Calculated properties

H-terminated GaN(000-1), reaction B(C2H5)3(g) + H* → B(C2H5)2* + C2H6(g) (exchange with a surface group; the molecule's C atom bonds to the surface group's H atom, and the rest of the molecule stays on the surface) at a surface N atom, H on three top atoms in four, 1.05 nm² cell by transition-state theory on ωB97M-V//r²SCAN+rVV10 (remark: not checked against measurements) → log10 k_ads→TS (k in s⁻¹) at 700 °C 0.9, log10 k_ads→TS (k in s⁻¹) at 900 °C 2.9, log10 k_ads→TS (k in s⁻¹) at 1100 °C 4.3
a-InGaZnO4 (6.9 OH/nm²), reaction O-H* + AlMe2(OiPr) → O-AlMe(OiPr)* + CH4 (first ligand exchange), 1.16 nm² cell by transition-state theory on RPBE//r²SCAN+rVV10 (remark: r2SCAN+rVV10 missed its lab check on barriers; one patch of a glass that a learned potential made) → log10 surface reaction rate constant (s⁻¹, from the adsorbed state, 100 °C) 4.3, log10 surface reaction rate constant (s⁻¹, from the adsorbed state, 200 °C) 6.2, log10 surface reaction rate constant (s⁻¹, from the adsorbed state, 300 °C) 7.4, log10 surface reaction rate constant (s⁻¹, from the adsorbed state, 400 °C) 8.3